Simulation summary

RPBE on r2SCAN geometries predicts that P on Ru's site in amorphous Ru80P20 (mean over sites) (remark: not checked against measurements; a learned potential made the glass; some hops end in hardly any well; sites were chosen for an easy hop of the host's atom) has a jump barrier into an adjacent ruthenium vacancy of 0.56 eV.
RPBE on r2SCAN geometries predicts that Ta_Ru substitutional defect in amorphous Ru72B28 (avg. over sites) (remark: not checked against measurements; a learned potential made the glass; only 2 sites gave a value; sites were chosen for an easy hop of the host's atom) has a jump barrier into an adjacent ruthenium vacancy of 0.73 eV.
RPBE on r2SCAN geometries predicts that Ag_Ru substitutional defect in amorphous Ru72B28 (avg. over sites) (remark: not checked against measurements; a learned potential made the glass; only 2 sites gave a value; sites were chosen for an easy hop of the host's atom) has a jump barrier into an adjacent ruthenium vacancy of 0.40 eV.